DFT results

According to DFT (PBEsol), silver selenogallate in #72 has a theoretical E_g of 1.10 eV. Measurements on AgGaSe2 (I-42d) find a band gap of 1.83 eV (direct). According to DSH, double perovskite LiLa₂NbO₆ has a theoretical E_g of 6.30 eV. According to TASK, PbAg₂GeO₄ in #23 has a theoretical E_g of 1.46 eV. At the WC level, Rh₂Pt₇ in #69 shows a theoretical E_g of 0.00 eV. At the HSE06 hybrid DFT level, LaCu₂O₄ in #88 shows a theoretical E_g of 0.00 eV. According to TASK, Cd₂SnSe₃S in #1 has a theoretical E_g of 2.07 eV. At the WC level, Ti₈SiGeC₄S₂ in #44 (at 8 GPa) shows a theoretical E_g of 0.00 eV. At the PBE0 level, Hg8SSe7 in P3m1 (on the lattice of Cd8SSe7) (remark: doubtful: the k-mesh, or the interpolation on it, may be too coarse) shows a theoretical E_g of 0.34 eV.